{"compound": "boundary diffusion of W in hcp Ru along the (10-11)[1-210] symmetric tilt boundary", "method": "DFT-PBEsol", "remark": "the same calculation in r2SCAN missed its lab check", "vacancy-mediated migration barrier of substitutional W on Ru sites along [1-210], as an W–vacancy pair [eV]": 2.08, "vacancy-mediated migration barrier of substitutional W on Ru sites along [10-1-2], as an W–vacancy pair [eV]": 2.74}